First-principles data

| Crystal | Space group | System | Method | Remark | Enthalpy of formation [eV/atom] |
|---|---|---|---|---|---|
| Pt0.25W0.75Se2 | P63/mmc | configurationally random alloy | r²SCAN+rVV10 | The cell didn't keep the structure that is given, since its atoms lie 0.35 Å (rms) from their sites, so its values are those of a distorted form | -0.42 |